Crystal; Space group; System; Functional; Remark; Conduction-band effective mass [m_0]
HfZrGe2O8; I-4; biaxial ε∥ = +3%, (100) plane; LAK; -; 0.88
Hf2ZrTiO8; P-4m2; -; GGA-PBE; doubtful: the differences between the cells may be largely numerical noise or rounding; 1.33
Ga5AlP4As2; P3m1; +1.6% uniaxial deformation along [11-20], cell otherwise fixed; GGA-PBEsol; doubtful; 0.23
demicheleite-(Cl) (bismuth thiochloride); -; pressurized to 1.5 GPa; PBE+D3(BJ); -; 0.92
ScGaO3; R32; -; r²SCAN; -; 0.48
Cs2Ge2Cl3Br3; Cm; -; LDA; doubtful: the gap is so narrow that the bands may be inverted; 0.07
Ba4Ti2PtO10; Cmce; under uniaxial strain of +3% in the [010] direction; r²SCAN; doubtful; 1.58
Sr2TiSnO6; Fm-3m; +3% uniaxial deformation along [110], cell otherwise fixed; GGA-PBEsol; doubtful; 1.85
Zr3GeO8; Amm2; -; GGA-PBE; -; 0.75
Cu2InGaO4; P2/m; -; LDA; -; 0.49
MgCd2Se3; P21; +1% uniaxial strain along [010], other dimensions held; GGA-PBEsol; doubtful: it relaxed to a cell whose proportions differ from the given one's by over 8%; 0.11
W3S5Se; -; two-dimensional (2D) nanosheet, uniaxially strained by +1.5% along a shortest lattice vector; GGA-PBEsol; -; 0.31